DFT results

Within HSE06 hybrid DFT, Sr2MgGe2O7 in P-421m is found to have a calculated bandgap energy of 5.5 eV. Within HSE06 hybrid DFT, Ga2ZnSiAs4 in I-42m, no. 121 is found to have a calculated bandgap energy of 1.7 eV. Within HSE06 hybrid DFT, blue vitriol (CuSO4·5H2O) is found to have a calculated bandgap energy of 4.6 eV. Within r2SCAN meta-GGA, InNbWN4 in C2 is found to have a calculated bandgap energy of 0.5 eV. Within r2SCAN meta-GGA, LiMnTe2 in Fd-3m is found to have a calculated bandgap energy of 0.0 eV. Within r2SCAN+rVV10, ordered Mg0.5Hg0.25Cd0.25Te in I-4, no. 82 is found to have a calculated bandgap energy of 1.6 eV. LuVO3 in Pnma was studied in r2SCAN meta-GGA, where its calculated bandgap energy equals 0.3 eV. In experiments on ZnTe (F-43m), the band gap is 2.2 eV (approximate). Within HSE06+D3, ZnTe in R3m, no. 160 is found to have a calculated bandgap energy of 2.5 eV. Ti11S2 in C2/m, no. 12 was studied in r2SCAN meta-GGA, where its calculated bandgap energy equals 0.0 eV. HfBaSeS2 in Pnma, no. 62 was studied in r2SCAN+rVV10, where its calculated bandgap energy equals 1.3 eV. Within HSE06 hybrid DFT, NaFeAlH6 in F-43m is found to have a calculated bandgap energy of 3.0 eV. CrRuAl3 in Pm-3m was studied in r2SCAN meta-GGA, where its calculated bandgap energy equals 0.0 eV. W2La2O7 in I4_1/a, no. 88 was studied in r2SCAN+U, where its calculated bandgap energy equals 1.1 eV. Within r2SCAN meta-GGA, Sc6Si in C2/m, no. 12 is found to have a calculated bandgap energy of 0.0 eV. Within r2SCAN+rVV10, VOSe in C2/m, no. 12 is found to have a calculated bandgap energy of 0.0 eV. Pb3TiO5 in P21 was studied in HSE06 hybrid DFT, where its calculated bandgap energy equals 3.5 eV. Zn3O5C in C2, no. 5 (non-spin-polarized) was studied in r2SCAN+rVV10, where its calculated bandgap energy equals 2.6 eV. Within r2SCAN meta-GGA, SnFe9 in C2/m, no. 12 is found to have a calculated bandgap energy of 0.0 eV. Within DFT (PBEsol), NiMg3O4 in I4/mmm, no. 139 is found to have a calculated bandgap energy of 1.5 eV. Experiment gives As2O3 (phase not stated) a band gap of 4.0 eV (approximate value). Within HSE06+D3, As2O3 in Cc, no. 9 is found to have a calculated bandgap energy of 5.2 eV.